Computed values

Compound & Case & Functional & Remark & Reaction energy of the ligand uptake step [eV] \\
\hline
β-ZrF4(100) slab with one ZrF4 unit added & reaction Zr(OCH3)* + F* + CH3OH(g) → Zr(OCH3)2* + HF(g) at the added Zr atom (originally bonded to 6 F), 1.54 nm² cell & rev-vdW-DF2//r²SCAN+rVV10 & not checked against measurements; a state may be metastable & 0.09 \\
fluorinated m-HfO2(-111) with 18.3 F/nm² & reaction HfCl3* + F* + SiCl4(g) → HfCl4* + SiFCl3(g) at a top Hf atom (originally bonded to 6 F; already out on the surface, 6.3 Å from its lattice site), in a rebuilt form of the surface, 1.31 nm² cell & HSE06-D3(BJ)//r²SCAN+rVV10 & not checked against measurements; a state may be metastable; includes a rearrangement of the surface; the surface has many rebuilt forms, and lower ones may exist; the surface is metastable, as it has a lower form & -0.07 \\
6-coordinate surface site on α-AlF3(01-12) & reaction Al* + N2H4(g) → Al(N2H4)* at a top Al atom (originally bonded to 6 F), 1.92 nm² cell & rev-vdW-DF2//r²SCAN+rVV10 & not checked against measurements; a state may be metastable & -2.44 \\
fluorinated bixbyite Y2O3(111) with 3.1 F/nm² & reaction Y* + TMEDA(g) → Y(TMEDA)* (TMEDA = tetramethylethylenediamine) at a top Y atom (originally bonded to 3 O and 3 F), 1.94 nm² cell & rev-vdW-DF2//r²SCAN+rVV10 & not checked against measurements & -0.87 \\
(-111) HfF4 & reaction Hf* + F* + Si(CH3)3(OCH3)(g) → Hf(OCH3)* + SiF(CH3)3(g) at a top Hf atom (originally bonded to 6 F), 1.78 nm² cell & RPBE//r²SCAN+rVV10 & not checked against measurements & -0.36 \\
fluorinated α-Al2O3(0001), with 10.2 F per nm² & reaction Al* + THF(g) → Al(THF)* at a top Al atom (originally bonded to 3 F and 3 O), in a rebuilt form of the surface, 1.37 nm² cell & RPBE//r²SCAN+rVV10 & not checked against measurements; the surface has many rebuilt forms, and lower ones may exist & -1.21 \\
GaN(0001), with three Cl for every four top Ga atoms & reaction Ga* + Cl* + H2(g) → GaH* + HCl(g) at a top Ga atom (originally bonded to 3 N and 2 Cl), 1.05 nm² cell & r²SCAN+rVV10 & not checked against measurements; the polar slab has an unscreened field & 0.92 \\
(110) CuCl & reaction Cu* + Cl* + H(Me2amd)(g) → Cu(Me2amd)* + HCl(g) (Me2amd = N,N'-dimethylacetamidinate) at a top Cu atom (originally bonded to 3 Cl), 1.60 nm² cell & rev-vdW-DF2//r²SCAN+rVV10 & not checked against measurements; the whole slab distorted, so it may not be the real surface & -0.09 \\
β-Si3N4(0001) slab whose surface carries 6.0 F atoms and 6.0 NH species per nm² & reaction Si* + F* + CF3COOH(g) → Si(CF3COO)* + HF(g) at a top Si atom (originally bonded to 3 N and 1 F), 1.50 nm² cell & ωB97M-V//r²SCAN+rVV10 & not checked against measurements & 0.37 \\
(100) LiF & reaction Li* + F* + Hdmae(g) → Li(dmae)* + HF(g) (dmae = 2-dimethylaminoethoxide) at a top Li atom (originally bonded to 5 F), 1.18 nm² cell & ωB97M-V//r²SCAN+rVV10 & not checked against measurements & 0.64 \\
chlorinated monoclinic HfO2(-111), with 9.2 Cl per nm² & reaction Hf(OH)3* + Cl* + H2O(g) → Hf(OH)4* + HCl(g) at a top Hf atom (originally bonded to 4 O and 3 Cl), 1.31 nm² cell & ωB97M-V//r²SCAN+rVV10 & not checked against measurements; a state may be metastable; includes the strain of a crowded layer; may include a rearrangement of the surface & 0.04 \\
AgCl(100) & reaction Ag* + DME(g) → Ag(DME)* (DME = 1,2-dimethoxyethane) at a top Ag atom (originally bonded to 4 Cl), 1.81 nm² cell & HSE06-D3(BJ)//r²SCAN+rVV10 & not checked against measurements; the whole slab distorted, so it may not be the real surface & -0.75 \\
YF3(010) & reaction Y(OCH3)* + F* + CH3OH(g) → Y(OCH3)2* + HF(g) at a top Y atom (originally bonded to 8 F), 1.66 nm² cell & RPBE//r²SCAN+rVV10 & not checked against measurements & 0.81 \\
(110) MgF2 & reaction Mg(C2H5)* + F* + C2H6(g) → Mg(C2H5)2* + HF(g) at a top Mg atom (originally bonded to 5 F), 1.58 nm² cell & rev-vdW-DF2//r²SCAN+rVV10 & not checked against measurements & 3.80 \\
amorphous SiO2 containing 1.4 free OH per nm² & reaction Si(OCH3)2* + CH3OH(g) → Si(OCH3)3* + H* (on O) at a top Si atom (originally bonded to 4 O), 1.45 nm² cell & HSE06-D3(BJ)//r²SCAN+rVV10 & not checked against measurements; a state may be metastable; another Si also takes a fifth neighbour, which the equation doesn't show; one patch of a glass that a learned potential made; the site is in a strained three-membered ring; the surface is metastable, as it has a lower form & -0.88 \\
CoCl2(10-14) with a single CoCl2 unit added & reaction Co* + CH3CN(g) → Co(CH3CN)* at the added Co atom (originally bonded to 4 Cl), 1.49 nm² cell & RPBE//r²SCAN+rVV10 & not checked against measurements; its electronic state is in doubt & -0.87 \\
uncovered (110) surface of GeO2 in the rutile structure & reaction Ge* + Hhfac(g) → Ge(hfac)* + H* (on O) at a top Ge atom (originally bonded to 5 O), 1.43 nm² cell & r²SCAN+rVV10 & not checked against measurements; sensitive to the slab's thickness & -2.52 \\
bare alpha-Fe2O3(01-12) & reaction Fe* + CH3OH(g) → Fe(OCH3)* + H* (on O) at a top Fe atom (originally bonded to 5 O), 1.35 nm² cell & HSE06-D3(BJ)//r²SCAN+rVV10 & not checked against measurements & -1.23 \\
ScF3 (100) facet at its site of sixfold coordination & reaction Sc(OCH3)* + F* + Si(CH3)3(OCH3)(g) → Sc(OCH3)2* + SiF(CH3)3(g) at a top Sc atom (originally bonded to 6 F), 1.62 nm² cell & RPBE//r²SCAN+rVV10 & not checked against measurements & 0.14 \\
α-PdCl2(110) & reaction Pd(hfac)* + Cl* + Hhfac(g) → Pd(hfac)2* + HCl(g) at a top Pd atom (originally bonded to 4 Cl), 1.55 nm² cell & r²SCAN+rVV10 & not checked against measurements; a state may be metastable & 0.63 \\
uncovered (110) surface of SnO2 in the rutile structure & reaction Sn(OiPr)2* + iPrOH(g) → Sn(OiPr)3* + H* (on O) at a top Sn atom (originally bonded to 5 O), 1.29 nm² cell & HSE06-D3(BJ)//r²SCAN+rVV10 & not checked against measurements; a state may be metastable; sensitive to the slab's thickness & -1.00 \\
CuCl2(001) & reaction Cu(SMe2)* + SMe2(g) → Cu(SMe2)2* at a top Cu atom (originally bonded to 4 Cl), 1.67 nm² cell & r²SCAN+rVV10 & not checked against measurements; a lower magnetic state may exist; a state may be metastable & -0.45 \\
MgCl2(10-14) & reaction Mg(OH)* + Cl* + H2O(g) → Mg(OH)2* + HCl(g) at a top Mg atom (originally bonded to 5 Cl), 1.56 nm² cell & ωB97M-V//r²SCAN+rVV10 & not checked against measurements & 0.19 \\
fluorinated bixbyite In2O3(111), with 3.4 F per nm² & reaction In(OH)2* + F* + H2O(g) → In(OH)3* + HF(g) at a top In atom (originally bonded to 3 O and 3 F), 1.78 nm² cell & r²SCAN+rVV10 & not checked against measurements & 0.26 \\